First-principles data

- bimolecular gas-phase abstraction step GeH3 + WOF4 → GeH3F + WOF3: transition-state theory with Eckart tunneling on PW6B95-D3(BJ)//ωB97X-D3(BJ) (remark: not checked against measurements; strong spin-orbit coupling is left out) log10 of the rate constant in cm³ molecule⁻¹ s⁻¹ (100 °C, high-pressure limit) -13.3, log10 of the rate constant in cm³ molecule⁻¹ s⁻¹ (200 °C, high-pressure limit) -13.2, log10 of the rate constant in cm³ molecule⁻¹ s⁻¹ (300 °C, high-pressure limit) -13.1, log10 of the rate constant in cm³ molecule⁻¹ s⁻¹ (400 °C, high-pressure limit) -13.0
- gas-phase abstraction Rh(MeCp)(chd) + F → Rh(cyclo[CH2CHCHCHCHCH])(MeCp) + HF, chd: 1,3-cyclohexadiene: transition-state theory with Eckart tunneling on r²SCAN-D4//ωB97X-D3(BJ) (remark: not checked against measurements; in ωB97M-V at 300 °C it's limited by collisions, so only an upper bound; overstated, as the saddle lies below the reactants) log10 of the rate constant in cm³ molecule⁻¹ s⁻¹ (100 °C, high-pressure limit) -9.3, log10 of the rate constant in cm³ molecule⁻¹ s⁻¹ (200 °C, high-pressure limit) -9.2, log10 of the rate constant in cm³ molecule⁻¹ s⁻¹ (300 °C, high-pressure limit) -9.2, log10 of the rate constant in cm³ molecule⁻¹ s⁻¹ (400 °C, high-pressure limit) -9.2
- insertion reaction VCl4 + SiF2 → V(SiClF2)Cl3 in the gas phase: transition-state theory with Eckart tunneling on CCSD(T)//ωB97X-D3(BJ) (remark: the same calculation in ωB97M-V missed its lab check on rates; overstated, as the saddle lies below the reactants; may be far slower at low pressure; its basis overbinds saddles with such heavy atoms, so the barrier is probably too low) log10 of the rate constant in cm³ molecule⁻¹ s⁻¹ (100 °C, high-pressure limit) -13.9, log10 of the rate constant in cm³ molecule⁻¹ s⁻¹ (200 °C, high-pressure limit) -13.9, log10 of the rate constant in cm³ molecule⁻¹ s⁻¹ (300 °C, high-pressure limit) -13.8, log10 of the rate constant in cm³ molecule⁻¹ s⁻¹ (400 °C, high-pressure limit) -13.8
- metathesis reaction WOF4 + Al(C2H5)3 → WO(C2H5)F3 + Al(C2H5)2F in the gas phase: transition-state theory with Eckart tunneling on PBE0-D3(BJ)//ωB97X-D3(BJ) (remark: not checked against measurements; overstated, as the saddle lies below the reactants) log10 of the rate constant in cm³ molecule⁻¹ s⁻¹ (100 °C, high-pressure limit) -11.5, log10 of the rate constant in cm³ molecule⁻¹ s⁻¹ (200 °C, high-pressure limit) -12.3, log10 of the rate constant in cm³ molecule⁻¹ s⁻¹ (300 °C, high-pressure limit) -12.8, log10 of the rate constant in cm³ molecule⁻¹ s⁻¹ (400 °C, high-pressure limit) -13.1